r2SCAN gives K2 Li3 O4 Tl1 in P-1 a magnetization M of 0.00 Bohr magnetons per atom.